Simulation summary

We ran transition-state theory on RPBE//r²SCAN+rVV10 on the reaction O-Si(OMe)3* + H2O → O-Si(OH)(OMe)2* + MeOH (co-reactant's ligand exchange; following O-H* + Si(OMe)4 → O-Si(OMe)3* + MeOH; the grafted Si is bonded to one O of the surface) on α-cristobalite SiO₂(101) at a hydroxyl coverage of 4.9 nm⁻² (one OH per silanol Si) (simulation cell of area 1.63 nm²) (remark: r2SCAN+rVV10 missed its lab check on barriers; a higher saddle may lie on the way) and found that its log10 of the barrier-crossing rate in s⁻¹ per vacant site from the gas phase at 100 °C and 1 Torr is -16.5, its log10 of the barrier-crossing rate in s⁻¹ per vacant site from the gas phase at 200 °C and 1 Torr is -13.0, its log10 of the barrier-crossing rate in s⁻¹ per vacant site from the gas phase at 300 °C and 1 Torr is -10.8, its log10 of the barrier-crossing rate in s⁻¹ per vacant site from the gas phase at 400 °C and 1 Torr is -9.2, its log10 of the rate constant (s⁻¹) for reaction from the adsorbed state at 100 °C is -9.9 and its log10 of the rate constant (s⁻¹) for reaction from the adsorbed state at 200 °C is -5.6.